[GGA-PBEsol] ordered Hg₀.₂Zn₀.₈Se₀.₄Te₀.₆ in Cm, monoclinic: calculated ε(lowest unoccupied) − ε(highest occupied) = 0.000 eV